Formula	System	Theory	Remark	Lower estimate of log10 of the relative uptake rate, Ru(0001) vs. SiOCH, at T = 250 °C	Lower estimate of log10 of the relative uptake rate, Ru(0001) vs. SiOCH, at T = 350 °C	Upper limit of the log10 uptake-rate ratio Ru(0001)/SiOCH at 250 °C	Upper limit of the log10 uptake-rate ratio Ru(0001)/SiOCH at 350 °C
bare Ru(0001) versus methylated amorphous SiO2 (a model of SiOCH), with 2.8 Si-CH3 and 1.4 OH per nm²	initial uptake of tricarbonyl(trimethylenemethane)ruthenium after the inhibitor iodoethane (100 Pa; a full layer wherever it stays), precursor gas at 10 Pa	transition-state theory on optB88-vdW//r2SCAN+rVV10 (no better than guessing on published processes)	r2SCAN+rVV10 missed its lab check on sticking probabilities; first steps on ideal surfaces, not a film's selectivity; one patch of a glass that a learned potential made; the limits are for a further step that takes 1 s or no time; the slab may have a lower form; this approach missed its lab check on selectivity; uptake on Ru(0001) is rough; uptake on SiOCH may be too low	-2.5	-3.9	-0.9	1.8